Simulation summary

[r2SCAN+rVV10] Zr adatom on free-standing N-doped monovacancy graphene, with the 3 atoms around the C vacancy replaced by N, in its adsorbed configuration (remark: the spin state depends on the k-mesh): local magnetic moment on the Zr atom from Hirshfeld partitioning = 0.62 μB, total spin magnetic moment = 1 μB